Simulation summary

CdSiN2 (#122), at 15 GPa | DFT (PBEsol) | static dielectric constant κ 10.0
CaAl2Si2O8 (#147) | r2SCAN meta-GGA | static dielectric constant κ 6.2; vs experimental value: CaAl2Si2O8 (anorthite, P-1): static permittivity = 7.4 (ceramic, microwave frequency)
FrKBr2 (#166) | r2SCAN meta-GGA | static dielectric constant κ 5.3
In2ZrF6 (#12), uniaxial strain ∥ [100]: +2%, transverse dimensions constant | DFT (PBEsol) | static dielectric constant κ 23.8